[PBEsol] Nb₂Cr₂CN [No. 99]: heat of formation = -0.7 eV atom⁻¹
[PET-OMat-S (machine-learned potential)] ZrTaSnS₆ [No. 8], ultrathin sheet, 1 layer thick (remark: doubtful: it includes the strain energy of another functional's geometry): heat of formation = -1.0 eV atom⁻¹
[PET-MAD-S 1.6 (machine-learned potential)] Mg3Zn5Te8 [Cm]: heat of formation = -0.8 eV atom⁻¹
[PBE+D3(BJ)] NbWTe4 [Cm], sheet, 1 layer: heat of formation = -0.1 eV atom⁻¹